Calculated properties

Pt2B (space group P63/mmc)
functional: PET-OMat-S (machine-learned potential)
wavenumber of the lowest-lying optical phonon at the Brillouin zone centre (negative if imaginary): 20.94 1/cm